We ran r²SCAN on Au2GeBi (space group Pmmn) and found that its Fermi-level density of states is 0.36 per eV per atom.
We ran r²SCAN on Zr3GaC2 (space group P6_3/mmc) and found that its Fermi-level density of states is 0.24 per eV per atom.
When W2MoNiB3 (space group Cmcm) is calculated with r²SCAN, the Fermi-level density of states is 0.29 per eV per atom.
When Ba6Te3SI2 (space group C2/m) is calculated with r²SCAN+rVV10, the Fermi-level density of states is 0.36 per eV per atom.
When Pd3Pt2In2 (space group C2/m) is calculated with r²SCAN, the Fermi-level density of states is 0.38 per eV per atom.
We ran r²SCAN on Ba4Zn3Ga5 (space group P-6m2) and found that its Fermi-level density of states is 0.53 per eV per atom.
We ran r²SCAN on Cu4Al (space group P21/m) and found that its Fermi-level density of states is 0.28 per eV per atom.
When Mn4CrTe8 (space group C2/m) is calculated with r²SCAN+rVV10, the Fermi-level density of states is 0.34 per eV per atom.
When HfFePdAl (space group F-43m) is calculated with r²SCAN, the Fermi-level density of states is 0.46 per eV per atom.
When MgHf6Rh5 (space group Immm) is calculated with r²SCAN, the Fermi-level density of states is 0.57 per eV per atom.
When ErTl (space group Pm-3m) is calculated with r²SCAN, the Fermi-level density of states is 0.73 per eV per atom.
When BaPtSbO6 (space group P312) is calculated with r²SCAN, the Fermi-level density of states is 0.14 per eV per atom.
When Nb5VMo4 (space group P4/mmm) is calculated with r²SCAN, the Fermi-level density of states is 0.76 per eV per atom.
We ran r²SCAN on Mn3Pd2Au (space group P4/mmm) and found that its Fermi-level density of states is 0.24 per eV per atom.
We ran r²SCAN+rVV10 on SrAg2Sb2 (space group P4/nmm) and found that its Fermi-level density of states is 0.25 per eV per atom.
We ran r²SCAN on Zr5Ni (space group P4/mmm) and found that its Fermi-level density of states is 0.98 per eV per atom.